Simulation summary

HISS + transition-state theory with r2SCAN prefactors gives fluorine interstitial in low-density a-InGaZnO4 with a density of 5.24 g cm⁻³ (mean over sites) (remark: a learned potential made the glass; not checked against measurements; a lower hop is often missed; one hop doesn't show how mobile it is) a decimal logarithm of the per-second rate for F hopping to another site over the lowest barrier, charge -1, at 100 °C of -0.8, a decimal logarithm of the per-second rate for F hopping to another site over the lowest barrier, charge -1, at 250 °C of 3.0 and a decimal logarithm of the per-second rate for F hopping to another site over the lowest barrier, charge -1, at 400 °C of 5.2.